DFT results

CoAuS<sub>2</sub> in R-3m by r2SCAN -> a 3.356 Å, unit cell dimension c 20.69 Å